{"formula": "wurtzite CdS", "sg": "P6_3mc", "case": "ruthenium in an interstitial position (Ru_i)", "xc": "HSE06", "closest ruthenium–sulfur distance, charge state +3 [Å]": 2.48, "closest ruthenium–sulfur distance, charge state +2 [Å]": 2.56, "closest ruthenium–sulfur distance, charge state +1 [Å]": 2.72, "closest ruthenium–sulfur distance, charge state 0 [Å]": 2.41}
{"formula": "wurtzite ZnO doped with Mg (50% of all cation sites), with the dopants restricted to alternating c-planes", "case": "supercell of Zn24Mg24O48, σij = 0 for all components", "xc": "LDA", "remark": "not checked against measurements", "a-axis lattice constant [Å]": 3.225, "c-axis length [Å]": 5.060}
{"formula": "B4 ZnO", "case": "nitrogen incorporated on the oxygen sublattice (N_O), global-minimum configuration found for each charge state", "xc": "r2SCAN", "remark": "not checked against measurements", "relaxation volume ΔV_rel of the -1 charge state, Fermi energy at the valence band edge [Å3]": 0.1, "Ω_rel for q = -1 with EF at the conduction-band minimum [Å3]": -1.5, "strain derivative of the defect formation energy, dE_f/dε, for biaxial tension in the (001) plane, q = -1, EF at the VBM [meV/%]": 11, "dE^f/dε under [100] uniaxial tension, charge state -1, EF = EV [meV/%]": 3}
{"formula": "fluorinated α-Al2O3(0001) with a bridging F coverage of 15.3 per nm², in which 2.2 O per nm² have been replaced by 2 F each", "case": "lateral cell area of 1.37 nm²", "xc": "r2SCAN+rVV10", "remark": "a rebuilt layer, which a real surface needn't reach; from a provisional projection", "average F–Al ICOHP of added F bonded to 2 Al [eV]": -4.99, "mean ICOBI per F–Al bond, added F with 2 Al neighbors": 0.36}
{"formula": "the reaction SiBr3N(CH3)2* → SiBr2N(CH3)2* + Br* on Si-terminated TaSi2(10-12)", "xc": "rev-vdW-DF2", "length of the breaking Si-Br bond in the transition state [Å]": 2.59, "abs(ν_imag) at the TS, rigid slab [cm-1]": 67, "net Bader charge of the adsorbate at the transition state [e]": -0.54, "ΔZPE‡ (forward) [eV]": -0.02}
{"formula": "ZB InAs", "case": "carbon incorporated on the indium sublattice (C_In), in the q = +1 charge state", "xc": "PBEsol", "remark": "from a small supercell, whose images affect the defect strongly; the host's gap nearly or wholly closes in this functional", "C self-force constant (same in all directions) [eV/Å²]": 9.5}
{"formula": "breakdown of CHNH already adsorbed on Al/Ir-terminated IrAl(110) into CH* and NH*", "xc": "RPBE//rev-vdW-DF2", "remark": "not checked against measurements", "reaction energy at infinite separation of the adsorbed species [eV]": 0.31}
{"formula": "gas-phase dissociation AuMe3(PMe3) → AuMe3 + PMe3", "xc": "B2GP-PLYP-D3(BJ)//ωB97X-D3(BJ)", "remark": "not checked against measurements", "bond dissociation energy at 0 K [eV]": 1.95}